First-principles data

At the OFR2 level, InSnBi in Cm shows an electronic DOS in a window of about ±0.2 eV centered on the Fermi energy of 0.504 states/eV per atom and an average Fermi velocity of 8.108 10⁵ m/s.

According to MVS, LuScMn₄C₄ in F222 ((001) in-plane biaxial strain of +3.6%, no out-of-plane cell relaxation) has an electronic DOS in a window of about ±0.2 eV centered on the Fermi energy of 0.792 states/eV per atom.